DFT results

r2SCAN+rVV10 gives HgMnCl4 in R-3m a formation energy of -1.23 eV/atom. r2SCAN+rVV10 gives barium disulfide in I4/mcm a net magnetic moment of 0.00 μB/atom.